{"formula": "Cu2 Sc1 Zn4", "sg": "I4/mmm", "xc": "r2SCAN", "nearest-neighbour Cu–Cu distance [Å]": 2.45, "nearest-neighbour Zn–Zn distance [Å]": 2.48, "shortest Sc–Zn bond length [Å]": 2.75}
{"formula": "Cu1 Sc1 Zr1", "sg": "Fmmm", "xc": "r2SCAN", "remark": "metallic, and in good metals electrons carry most of the heat", "B/G": 2.37, "longitudinal elastic wave velocity (v_l) [km/s]": 5.02, "shear sound velocity [km/s]": 2.61, "average sound velocity [km/s]": 2.92, "Debye temperature T_D [K]": 325, "κ_ph,min [W/m·K]": 0.80}
{"formula": "Tl2GeCl2F4", "sg": "C2/m", "xc": "r2SCAN+rVV10", "computed direct band gap with SOC [eV]": 4.30}
{"formula": "ZrSi₂ (zirconium disilicide)", "sg": "Pnma", "xc": "r2SCAN", "remark": "metallic, and in good metals electrons carry most of the heat", "electronic heat conductivity λ_e at 300 K by the Wiedemann–Franz–Lorenz law [W/m·K]": 26, "B/G": 1.33, "longitudinal elastic wave velocity (v_l) [km/s]": 7.03, "shear sound velocity [km/s]": 4.31, "average sound velocity [km/s]": 4.75, "Debye temperature T_D [K]": 550, "κ_ph,min [W/m·K]": 1.3, "observed": "ZrSi2 (Cmcm): Debye temperature = 678 K"}
{"formula": "Ag1 Cr4 Fe1 Se8", "sg": "F4̄3m", "xc": "r2SCAN", "average spin moment m_s per Fe site including the moments it induces [μ_B]": 4.44, "average spin moment m_s per Cr site including the moments it induces [μ_B]": 2.86}
{"formula": "Cr3 Ni1 O24 P6 Te2", "sg": "P1", "xc": "HSE06", "computed band-gap energy [eV]": 2.21}
{"formula": "Ta2PdSe4S2", "sg": "C2/m", "xc": "r2SCAN+rVV10", "spectral position of the reflectivity minimum [nm]": 720, "R_min at the reflectivity dip [%]": 33}
{"formula": "C₁₁H₁₃NO₄", "sg": "P1̄", "xc": "r2SCAN+rVV10", "electron effective mass for density of states calculations [mₑ]": 5.2, "300 K effective density of conduction-band states N_C [cm^-3]": 3e+20, "energy distance from the lowest conduction band to the next [eV]": 0.17, "m_h [mₑ]": 4.9, "valence band DOS mass [mₑ]": 4.7, "effective density of states in the valence band at 300 K [cm^-3]": 2.6e+20}